Compound	Symmetry	System	Functional	Theoretical energy gap [eV]
Ge₅Si₂C	#156	-	HISS	0.0
Mn₄Al₄SiGe₃	#107	-	DFT-r2SCAN	0.0
CsO₄Br	#216	fixed CsO₄Cl cell	rSCAN	4.2
Y2AgSn	Amm2	-	DFT-PBEsol	0.0